Simulation summary

V3O2(BO3) in #18; r2SCAN+U; B–O nearest-neighbor distance: 1.38 angstrom; V–O nearest-neighbor distance: 1.96 angstrom
WMn3Ni12 in #123; r²SCAN; magnitude of the Mn spin magnetic moment with spin-orbit coupling: 3.62 μB
Cs2TcOBr5 in #107; r2SCAN+rVV10; average electron effective mass: 8.00 m0
La2IrB10 in #55; r²SCAN; real part of the relative permittivity at 633 nm: 7.0; ε″(633 nm): 11